Calculated properties

1. Y4Bi3PS4 [I-42m]: HSE06 formation energy -1.49 eV/atom
2. Li2RhGa [F-43m], neutral Rh-on-Ga antisite, 32-atom cell, from the pure elements: PBEsol (remark: doubtful) formation energy 1.77 eV
3. BiAgBaSe3(010) surface [No. 11], 6.4 Å thick film: r2SCAN surface energy 0.56 J/m2
4. Hf2CSi [No. 194], Ge_Si center, substituted fraction x = 1/8: r2SCAN+D3(BJ)-ATM density of states within about 0.4 eV of the Fermi level 0.338 states/eV per atom
5. Pd6NiCu [P4/mmm], neutral Ni-on-Pd antisite (next to 2 Cu, 2 Ni and 8 Pd), 32-atom cell: r2SCAN mean outward shift of the defect site's first shell of neighbours -0.040 Å
6. Ti2IrSi2 [C2/m], (010) surface, 3.9 Å film: PBEsol calculated band gap 0.00 eV
7. CuNaKS2 [No. 36]: PET-OMAD-S (machine-learned potential) formation energy -0.73 eV/atom
8. WSi5C5N [No. 1], dopants far apart: HISS (remark: doubtful: it includes the strain energy of another functional's geometry) interaction energy of the pair (negative for attraction) -0.039 eV
9. SnCu2Cl6 [No. 148], sheet, 1-layer: r2SCAN+rVV10 calculated smallest direct gap 1.051 eV
10. PtGe2(111) surface [No. 225], 10.4 Å thick film: optB88-vdW density of states within about 0.2 eV of the Fermi level 0.448 states/eV per atom
11. RhSr2BaO5(100) surface [No. 71], 5.7 Å thick film: PBEsol calculated band gap 0.00 eV
12. MoY6O12 [No. 148], Hf_Y center, substituted fraction x = 1/12: B1WC (remark: doubtful: differences from other cells or methods may come from unequal k-meshes, smearings or other settings) largest spin moment on one atom 0.825 μB
13. ZrCu2Rb2S4(010) surface [No. 12], 3.8 Å thick film: r2SCAN surface energy 0.27 J/m2
14. RhBaO6I(11-20) surface [No. 149], 10.5 Å thick film: mBEEF ionization potential 5.84 eV
15. high-pressure clinoenstatite (MgSiO3), Sb_Si center, substituted fraction x = 1/12: PET-OMat-S (machine-learned potential) substitution energy 6.15 eV
16. CdPb2Se3(10-10) surface [No. 164], 14.6 Å thick film: LDA (remark: doubtful: it includes the strain energy of another functional's geometry) surface energy 0.53 J/m2